| compound | symmetry | system | functional | remark | result | experiment |
|---|---|---|---|---|---|---|
| tetragonal HfVN$_{2}$ | #123 | - | DFT-PBE | not the ground state | elastic constant C12 200.7 GPa; elastic constant C13 83.64 GPa; elastic constant C33 547.6 GPa; elastic constant C44 116.2 GPa; largest spin moment on one atom 1.350 μB; Poisson's ratio (Hill average) 0.241 | - |
| tetragonal bismuth pentafluoride (BiF$_{5}$) | #87 | - | PBE+D3(BJ) | doubtful | lattice constant a 6.673 Å | a = 6.565, c = 4.23 Å (tetragonal) |
| WMoS3Se | P3m1 | - | GFN1-xTB (tight binding) | - | electron effective mass 0.87 electron masses | - |
| Sc5Ga2N7 | R-3m | - | DFT-PBE | - | electron effective mass 0.38 electron masses | - |
| hexagonal BaSrGe$_{2}$S$_{6}$ | #187 | - | MACE-MPA-0 (machine-learned potential) | - | formation energy -0.89 eV per atom | - |
| orthorhombic SrGa$_{2}$HfO$_{6}$ | #44 | - | DFT-PBE | - | electron effective mass 0.49 electron masses | - |
| nickel bromide (NiBr$_{2}$) | - | sheet, uniaxial strain of -1% in the sheet plane, transverse to the shortest primitive vector | DFT-PBE | - | calculated band gap 0.85 eV | - |
| tetragonal KLaSn$_{2}$O$_{6}$ | #121 | (001) biaxial strain, ε = -0.75% | PBEsol+D3 | - | hole mass (harmonic mean over directions) 1.317 m_e; energy relative to the unstrained cell 1.233 meV/atom; mean in-plane stress, positive in tension -1.992 GPa | - |
| monoclinic Zr$_{4}$PtZn | #12 | +2% strain applied along the [100] axis | WC | - | density of states within about 0.2 eV of the Fermi level 0.696 states/eV per atom | - |
| GeSi3C3Sn | P3m1 | +2% biaxial strain in the (0001) plane, other dimensions held | DFT (LDA) | - | calculated band gap 0.00 eV | - |
| hexagonal ordered Sn$_{0.25}$Ge$_{0.75}$ | #187 | - | r2SCAN+rVV10 | - | calculated band gap 0.00 eV | - |
| arsenopyrite-type RuSbS | - | -0.75% strain applied along the [010] axis | DFT-PBEsol | doubtful | electron effective mass 0.61 electron masses | - |